First-principles data

crystal	space group	system	functional	result	measured
baddeleyite-type TaON	-	gap: G0W0, wavelength: 589, thickness: 500	G0W0@r2SCAN	calculated band gap by G0W0 to which the spectrum is moved 3.04 eV	band gap 2.29 eV
RbBS2(10-11) slab	#167	-	DFT (r2SCAN)	surface energy 0.18 J/m²	-